Computed values

formula	symmetry	theory	result
MoP2	C2/m, #12	DFT-HSE06	volume 14.3 Å³/atom
BaCaMo2O8	I-4, #82	DFT-PBEsol	energy of formation -2.60 eV/atom